Simulation summary

Ni4 Pt1 Ta1 [F-43m] by r²SCAN -> elastic stiffness constant C11 416 GPa, elastic stiffness constant C12 182 GPa, elastic stiffness constant C44 131 GPa